{"compound": "Ca3Cr2Si3O12 garnet", "method": "LDA", "E_f [eV per atom]": -3.10, "measured": "formation enthalpy = -6034.6 kJ/mol (uvarovite, 298 K)"}
{"compound": "zircon-type BiVO4", "method": "revTPSS", "E_f [eV per atom]": -1.95}